Formula & Space group & Case & Functional & Calculated energy band gap [eV] & experiment \\
\hline
AlTaN$_{2}$O (010) surface & Cc & 9.2 Å thin film & vdW-DF-cx & 1.4 & - \\
cubic BaSnO$_{3}$ & Pm-3m & - & DFT (PBE) & 0.4 & band gap 3.1 eV (perovskite) \\
Ta3ReS4Te4 & Pm & - & DFT (PBEsol) & 0.0 & - \\
Ga$_{2}$CS & R3m & - & HSE06@PBE & 1.7 & - \\